First-principles data

TiCrNiAl [F-43m], +2.4% uniaxial strain along [001], other dimensions held by GGA-PBEsol (remark: without LO-TO splitting) => highest optical phonon frequency at Γ 323 cm^-1
ZnBaO2 [Cmcm] by HSE => enthalpy of formation -2.13 eV/atom
wurtzite AlAs, under 2 GPa by HSE => theoretical band gap 2.42 eV [lab value: AlAs (cubic, F-43m) at ambient pressure: band gap 2.16 eV (indirect)]
SnZn2SiO6 [R3] by rev-vdW-DF2 => electron effective mass 0.26 m₀
TiHfTe6 [Pm] by PBEsol+DMFT => theoretical band gap 0.00 eV
InGa4As2P3 [R3m] by r²SCAN+SOC => enthalpy of formation -0.45 eV/atom
Al4GaAs4Sb [I-4m2] by LAK => average volume per atom 25.0 Å3/atom
TaGaO4 [Pnc2] by MACE-MPA-0+D3(BJ) (machine-learned potential) => average volume per atom 10.8 Å3/atom
Mg2YNi2 [I4/mmm] by GGA-PBEsol => D(E) averaged from about 0.2 eV below to about 0.2 eV above E_F 0.639 states/eV per atom, arithmetic mean of the Voigt and Reuss shear moduli 22.65 GPa, modulus of elasticity (Hill average) 61.94 GPa, C11 101.3 GPa, C12 67.11 GPa, C13 59.19 GPa
PdV [P4/nmm] by HSE => D(E) averaged from about 0.4 eV below to about 0.4 eV above E_F 0.716 states/eV per atom
Al4P3As [Amm2] by TASK => electron effective mass 0.30 m₀
AlPbP [R3m] by optB88-vdW => D(E) averaged from about 0.2 eV below to about 0.2 eV above E_F 0.436 states/eV per atom
ZrHf3N2S2 [P3m1] by MACE-MPA-0 (machine-learned potential) => arithmetic mean of the Voigt and Reuss shear moduli 86.69 GPa, modulus of elasticity (Hill average) 220.9 GPa, C11 280.8 GPa, C12 106.8 GPa, C13 105.8 GPa, C33 270.6 GPa
CdMgSeS [Pc] by r²SCAN => harmonic mean of the directional hole effective masses 0.615 m₀, highest Γ-point phonon frequency of the simulation cell 336.0 cm^-1, mixing energy relative to MgCdSe2 and MgCdS2 in the Pc structure 20.33 meV per atom
SnAg2CoTe4 [I-42m] by PBEsol+SOC (remark: not the ground state) => D(E) averaged from about 0.2 eV below to about 0.2 eV above E_F 0.566 states/eV per atom, highest spin magnetic moment among all atomic sites 1.903 Bohr magnetons, maximum absolute m_orb over all atomic sites 0.181 Bohr magnetons
ThOsH6 [R-3m], +3% biaxial strain in the (10-10) plane by GGA-PBEsol (remark: without LO-TO splitting) => highest optical phonon frequency at Γ 2032 cm^-1
Zn2Mg2S3Se [P3m1], -1% [11-20] uniaxial strain by r²SCAN => a 3.966 Å, lattice parameter c 12.94 Å, ρ 3.364 g/cm^3, avg. NN distance r_NN 2.377 Å, shortest center-to-vertex distance in the Zn coordination polyhedron 2.333 Å, longest Zn–X distance (X = first-shell neighbor) 2.447 Å
Cs3YNb2O8 [P-3m1] by LDA (remark: doubtful) => harmonic mean of the directional hole effective masses 3.245 m₀
HgCaAsCl [R-3m] by HSE06+D3(BJ) => theoretical band gap 0.61 eV
InTlS [Cmcm], -0.8% equibiaxial strain in (001) by r²SCAN => a 3.931 Å, b-axis lattice constant 13.80 Å, lattice parameter c 6.208 Å, ρ 6.928 g/cm^3, avg. NN distance r_NN 2.761 Å, shortest center-to-vertex distance in the S coordination polyhedron 2.590 Å
Ta2Sr2O7 [Cmcm], [100]–[001] shear strain: +3.38% by evGW0@r²SCAN => theoretical direct band gap 4.994 eV [lab value: unstrained Ta2Sr2O7 (Cmcm): band gap 4.5 eV]
AuAsO2 [P21/m] by LDA => enthalpy of formation -0.85 eV/atom
Rb2K2Na4SeS3 [I4mm] by optB88-vdW (remark: doubtful: it includes the strain energy of another functional's geometry) => enthalpy of formation -1.25 eV/atom
CuLaO2 [P6_3/mmc], +0.5% equibiaxial strain in (0001) by PET-MAD-S 1.6 (machine-learned potential) => average κ_L at 300 K 12.07 W/(m K), in-plane (⊥ c) lattice thermal conductivity at 300 K 10.72 W/(m K), κ_L,c(300 K) 14.79 W/(m K), average κ_L at 300 K (isotopically pure) 12.12 W/(m K)
Al2SrO4 [C2], +0.75% equibiaxial strain in (010) by r²SCAN (remark: without LO-TO splitting) => highest optical phonon frequency at Γ 918 cm^-1
AlPd2Ba [P6_3/mmc] by LDA => D(E) averaged from about 0.2 eV below to about 0.2 eV above E_F 0.476 states/eV per atom
Au9Ni2Li [P-3m1], using the LiPd2Au9 cell parameters by HISS => theoretical band gap 0.00 eV
RuYLa2Sr [P4/mmm] by r²SCAN => D(E) averaged from about 0.2 eV below to about 0.2 eV above E_F 0.939 states/eV per atom, unscreened plasma energy averaged over polarisation directions 2.852 eV, in-plane Drude plasma frequency 3.007 eV, ω_p ∥ c 2.512 eV, direction-averaged resistivity scaling figure of merit (ρ_0λ) 22.65 10⁻¹⁶ Ω m², resistivity–mean free path product in the basal plane 20.96 10⁻¹⁶ Ω m²
Cs2AuAs [Cmcm], +0.75% biaxial strain in the (001) plane by mBJ => theoretical band gap 1.44 eV
Ga2GeSe [I-42d] by r²SCAN => average volume per atom 23.8 Å3/atom
Zn2RuLa3 [P4/mmm], -0.8% equibiaxial strain in (001) by HSE (remark: without LO-TO splitting) => highest optical phonon frequency at Γ 139 cm^-1
Mg6SO3Se2 [P1], +2% equibiaxial strain in (100) by r²SCAN (remark: without LO-TO splitting) => highest optical phonon frequency at Γ 531 cm^-1